When an isolated sheet of SnTe (tin telluride) is calculated with HSE06@PBE, the IP is 4.0 eV.

We ran GGA-PBE on an isolated sheet of BiSbS3 and found that its IP is 6.0 eV.

When a sheet of InSbTe3 is calculated with r²SCAN (remark: doubtful), the IP is 4.9 eV.

We ran GGA-PBEsol on an isolated sheet of PbCl2 (lead chloride) (+1% uniaxial strain along a shortest lattice vector, other dimensions held) and found that its IP is 7.2 eV.

We ran HSE06@PBE on an isolated sheet of GeBiSbSe4 (remark: doubtful) and found that its IP is 5.3 eV.

When an isolated sheet of ZrNCl is calculated with HSE06@PBE, the IP is 7.3 eV.

When a sheet of InSe is calculated with PBE0@PBE, the IP is 6.2 eV.

We ran PW91 on an isolated sheet of HfPt2SSe5 (-1% uniaxial strain along a shortest lattice vector) (remark: doubtful) and found that its IP is 5.5 eV.

When an isolated sheet of Mo2SSe3 is calculated with DFT-LDA (remark: doubtful), the IP is 5.5 eV.

We ran GGA-PBEsol on an isolated sheet of VReS4 (vanadium rhenium sulfide) (on the lattice of MoReS4) and found that its IP is 5.7 eV.

When an isolated sheet of InScS3 (indium scandium sulfide) is calculated with GGA-PBEsol (remark: doubtful), the IP is 6.7 eV.

When a sheet of GeBrI is calculated with HSE06@PBE (remark: doubtful), the IP is 6.7 eV.

When an isolated sheet of CrGaBr6 (chromium gallium bromide) is calculated with DFT-LDA, the IP is 6.7 eV.

We ran PBE0@PBE on an isolated sheet of WSTe (+1% biaxial strain in its plane) (remark: doubtful) and found that its IP is 4.8 eV.

We ran HSE on an isolated sheet of W2SSe3 (remark: doubtful) and found that its IP is 5.8 eV.

We ran GGA-PBEsol on an isolated sheet of InGaSe2 (indium gallium selenide) (+3.2% uniaxial strain along a shortest lattice vector) (remark: doubtful) and found that its IP is 5.8 eV.

We ran PBEsol+SOC on an isolated sheet of GeSe (+0.75% biaxial strain in its plane) and found that its IP is 4.4 eV.

When an isolated sheet of NbWReS6 (niobium tungsten rhenium sulfide) (-1% uniaxial strain in its plane, at right angles to a shortest lattice vector) is calculated with DFT-LDA, the IP is 6.0 eV.

When an isolated sheet of SnSSe (-1.5% uniaxial strain in its plane, at right angles to a shortest lattice vector) is calculated with GGA-PBE (remark: doubtful), the IP is 6.3 eV.

We ran rSCAN on an isolated sheet of Bi3SbSe6 (-1% uniaxial strain in its plane, at right angles to a shortest lattice vector) (remark: doubtful) and found that its IP is 6.0 eV.

We ran HSE06@PBE on a sheet of Al2TeSe (remark: doubtful) and found that its IP is 5.5 eV.

When an isolated sheet of PtTe2 (platinum telluride) is calculated with GGA-PBE, the IP is 4.8 eV.

When a sheet of HfSe2 (+1.6% biaxial strain in its plane) is calculated with r²SCAN, the IP is 6.1 eV.

When an isolated sheet of As2Te3 is calculated with r2SCAN+D3(BJ), the IP is 4.8 eV.

We ran PBE0@PBE on an isolated sheet of In4Ga2Se5S (+1.5% biaxial strain in its plane) (remark: doubtful) and found that its IP is 6.7 eV.

When an isolated sheet of Sn2GeMgO4 (-0.8% uniaxial strain along a shortest lattice vector) is calculated with HSE06@PBE (remark: doubtful), the IP is 5.3 eV.

We ran HSE on an isolated sheet of CdMnCl4 (cadmium manganese chloride) (-2% uniaxial strain in its plane, at right angles to a shortest lattice vector) and found that its IP is 7.8 eV.

When an isolated sheet of PbSiCS is calculated with rev-vdW-DF2 (remark: doubtful), the IP is 4.9 eV.

When an isolated sheet of WSeTe is calculated with MS2 (remark: doubtful), the IP is 4.7 eV.

When a sheet of BiSb3Te6 (+2% biaxial strain in its plane) is calculated with HSEsol, the IP is 5.6 eV.

We ran PBEsol+D3 on an isolated sheet of Bi2S3 (bismuth sulfide) and found that its IP is 6.4 eV.

We ran GGA-PBE on an isolated sheet of Ge2Bi3SbTe8 (-3% biaxial strain in its plane) and found that its IP is 4.7 eV.